Within DFT-r2SCAN, Na2RuF6 in P42/mnm is found to have a volume of 14 Å³ per atom.
hexagonal AlZr4C2Se in P-6m2 was studied in DFT-r2SCAN, where its mean interband ε2 from 800 to 2500 nm equals 29.
Within r²SCAN+U, rhombohedral BaCo2P2O8 in R-3 is found to have an electrons per atom (filled shells, O 2p) of 5.1 and a band centre from the valence band top (filled shells, O 2p) of -3.78 eV.
Within r²SCAN+rVV10, triclinic Ag2AsTeS4 in P1 is found to have a band centre from the Fermi level (filled shells, Te 5s) of -11.78 eV, an electrons per atom (filled shells, Te 5p) of 3.6, a band centre from the Fermi level (filled shells, Te 5p) of -3.99 eV, an electrons per atom (filled shells, S 3p) of 4.6 and a band centre from the Fermi level (filled shells, S 3p) of -3.23 eV.